Simulation summary

| Formula | Symmetry | Theory | Formation energy per atom [eV atom⁻¹] |
|---|---|---|---|
| K$_2$MgZrS$_4$ | P2/m | DFT-r2SCAN | -1.73 |
| TaTiW | Imma | PET-OMat-S (machine-learned potential) | 0.01 |
| Cs$_3$RbN$_6$Br$_2$ | P4 | SCAN+rVV10 | -0.90 |
| BaInAlGe2 | P3m1 | DFT-r2SCAN | -0.43 |